Relaxed structures from a DFT study of gaseous WCl5(OSiMe3); name: pentachloro(trimethylsiloxo)tungsten

They can include metastable forms and fragments. An ion may have rearranged or come apart. Learned potentials proposed many of the starting structures.

The neutral form of WCl5(OSiMe3) (3 C, 5 Cl, 9 H, 1 O, 1 Si and 1 W atoms, singlet), relaxed in ωB97X-D3(BJ):
20
pbc="F F F"
W -2.18 1.032 -0.77
Cl -1.313 1.392 -2.867
Cl -4.294 1.293 -1.643
Cl -3.121 0.687 1.298
Cl -2.4 -1.228 -1.247
Cl -2.05 3.268 -0.335
C 2.026 0.925 1.042
Si 0.813 -0.269 0.307
C 1.392 -1.013 -1.287
C 0.168 -1.502 1.529
O -0.545 0.686 -0.118
H 1.604 1.421 1.93
H 2.943 0.398 1.35
H 2.307 1.702 0.314
H 1.657 -0.228 -2.012
H 0.606 -1.641 -1.733
H 2.282 -1.64 -1.116
H -0.611 -2.132 1.075
H 0.983 -2.156 1.879
H -0.267 -0.995 2.405

The cation of WCl5(OSiMe3) (3 C, 5 Cl, 9 H, 1 O, 1 Si and 1 W atoms, charge +1, doublet), relaxed in ωB97X-D3(BJ):
20
pbc="F F F"
W -2.055 1.173 -0.686
Cl -1.378 1.392 -2.824
Cl -4.301 0.856 -1.684
Cl -3.098 0.702 1.255
Cl -2.677 -1.085 -1.329
Cl -2.271 3.353 -0.409
C 2.116 0.902 1.075
Si 0.927 -0.297 0.344
C 1.391 -0.996 -1.298
C 0.154 -1.485 1.525
O -0.475 0.747 -0.09
H 1.701 1.392 1.969
H 3.029 0.366 1.382
H 2.411 1.676 0.35
H 1.681 -0.206 -2.007
H 0.572 -1.586 -1.738
H 2.256 -1.669 -1.175
H -0.648 -2.071 1.053
H 0.921 -2.194 1.879
H -0.256 -0.97 2.408

The anion of WCl5(OSiMe3) (3 C, 5 Cl, 9 H, 1 O, 1 Si and 1 W atoms, charge -1, doublet), relaxed in ωB97X-D3(BJ):
20
pbc="F F F"
W -1.824 1.742 -0.288
Cl -2.069 2.284 -2.553
Cl -3.523 3.233 0.291
Cl -1.636 1.244 2.043
Cl -3.437 0.027 -0.519
Cl -0.242 3.482 -0.037
C 1.794 0.319 1.096
Si 0.618 -0.568 -0.039
C 1.513 -1.22 -1.545
C -0.322 -1.931 0.808
O -0.485 0.545 -0.603
H 1.244 0.736 1.953
H 2.576 -0.365 1.466
H 2.276 1.157 0.568
H 2.024 -0.402 -2.077
H 0.801 -1.689 -2.243
H 2.267 -1.973 -1.261
H -1.053 -2.375 0.114
H 0.36 -2.722 1.16
H -0.879 -1.525 1.665

The neutral form of WCl4(OSiMe3) (3 C, 4 Cl, 9 H, 1 O, 1 Si and 1 W atoms, doublet), relaxed in ωB97X-D3(BJ):
19
pbc="F F F"
W 2.457 -0.488 -0.618
Cl 4.289 0.185 0.544
Cl 2.268 1.709 -1.354
Cl 3.102 -2.66 -0.178
Cl 2.292 -1.093 -2.802
C -0.621 1.712 1.139
Si -0.696 0.061 0.307
C -1.207 0.137 -1.471
C -1.611 -1.223 1.28
O 0.937 -0.503 0.29
H -0.246 1.618 2.17
H 0.041 2.396 0.588
H -1.626 2.163 1.18
H -0.582 0.851 -2.028
H -2.257 0.46 -1.552
H -1.115 -0.85 -1.951
H -2.677 -0.956 1.356
H -1.207 -1.308 2.301
H -1.539 -2.21 0.797

The cation of WCl4(OSiMe3) (3 C, 4 Cl, 9 H, 1 O, 1 Si and 1 W atoms, charge +1, singlet), relaxed in ωB97X-D3(BJ):
19
pbc="F F F"
W 2.504 -0.498 -0.611
Cl 4.007 0.257 0.859
Cl 2.497 1.586 -1.485
Cl 3.115 -2.578 -0.026
Cl 2.419 -1.231 -2.722
C -0.571 1.706 1.125
Si -0.806 0.094 0.267
C -1.338 0.195 -1.495
C -1.55 -1.262 1.262
O 0.919 -0.466 0.079
H -0.103 1.576 2.112
H 0.039 2.401 0.527
H -1.555 2.178 1.281
H -0.734 0.92 -2.062
H -2.387 0.531 -1.538
H -1.284 -0.786 -1.993
H -2.613 -1.033 1.445
H -1.057 -1.365 2.241
H -1.502 -2.227 0.735

The anion of WCl4(OSiMe3) (3 C, 4 Cl, 9 H, 1 O, 1 Si and 1 W atoms, charge -1, triplet), relaxed in ωB97X-D3(BJ):
19
pbc="F F F"
W 2.574 -0.513 -0.655
Cl 4.226 0.516 0.572
Cl 1.906 1.653 -1.503
Cl 3.234 -2.65 0.189
Cl 2.841 -1.251 -2.816
C -0.489 1.626 1.153
Si -0.597 0.004 0.233
C -1.356 0.205 -1.461
C -1.659 -1.178 1.231
O 0.882 -0.721 0.13
H -0.023 1.472 2.14
H 0.123 2.347 0.592
H -1.495 2.05 1.31
H -0.758 0.898 -2.071
H -2.387 0.591 -1.383
H -1.391 -0.767 -1.979
H -2.682 -0.784 1.359
H -1.223 -1.341 2.23
H -1.725 -2.157 0.729
